DFT results

Formula  Symmetry  Theory  Maximum spin magnetic moment on a single atom [Bohr magnetons]
MnSiN2  Pna21  RPBE  3.701